First-principles data

We ran derived from HSE06, and from the study of doping limits (r2SCAN, against HSE06's band edges) on TiSnO4 (Pmn21, No. 31) and found that its doping-limit window width is 2.42 eV. When TlSmTe2 (R-3m, No. 166) is calculated with derived from HSE06, and from the study of doping limits (r2SCAN+rVV10, against HSE06's band edges), the doping-limit window width is 1.63 eV. We ran derived from HSE06+D3, and from the study of doping limits (r2SCAN, against HSE06's band edges) on chalcopyrite LiGaTe2 (I-42d) and found that its doping-limit window width is 1.38 eV. When CdAsP (Pna21, No. 33) is calculated with derived from HSE06, and from the study of doping limits (r2SCAN, against HSE06's band edges), the doping-limit window width is 2.13 eV. When Cu2ZnGeTeSe3 (Cm, No. 8) is calculated with derived from HSE06, and from the study of doping limits (r2SCAN+rVV10, against HSE06's band edges), the doping-limit window width is 0.41 eV. When Ba2VN3 (Cmce) is calculated with derived from HSE06, and from the study of doping limits (r2SCAN, against HSE06's band edges), the doping-limit window width is 2.64 eV. When Cu2BeGeTe4 (I-4, No. 82) is calculated with derived from HSE06, and from the study of doping limits (r2SCAN, against HSE06's band edges), the doping-limit window width is 0.61 eV. When defect chalcopyrite CdGa2Te4 (I-4) is calculated with derived from HSE06, and from the study of doping limits (r2SCAN+rVV10, against HSE06's band edges), the doping-limit window width is 1.07 eV. We ran derived from HSE06, and from the study of doping limits (r2SCAN+rVV10, against HSE06's band edges) on wurtz-stannite Ag2CdSiS4 and found that its doping-limit window width is 1.07 eV. We ran derived from HSE06, and from the study of doping limits (r2SCAN, against HSE06's band edges) on InAlS3 (P61, No. 169) and found that its doping-limit window width is 2.43 eV. We ran derived from HSE06, and from the study of doping limits (r2SCAN+rVV10, against HSE06's band edges) on Ag2ZnGeTe4 (I-4) and found that its doping-limit window width is 0.51 eV. When HgZnSn2As4 (I-4, No. 82) is calculated with derived from HSE06, and from the study of doping limits (r2SCAN+rVV10, against HSE06's band edges), the doping-limit window width is 0.64 eV. We ran derived from HSE06, and from the study of doping limits (r2SCAN, against HSE06's band edges) on AgZnInTe3 (C2221) and found that its doping-limit window width is 0.78 eV. We ran derived from HSE06+D3, and from the study of doping limits (r2SCAN, against HSE06's band edges) on wurtzite-derived Zn2PN3 and found that its doping-limit window width is 3.14 eV. When CdIn2GeN4 (I-42m, No. 121) is calculated with derived from HSE06, and from the study of doping limits (r2SCAN, against HSE06's band edges), the doping-limit window width is 0.93 eV.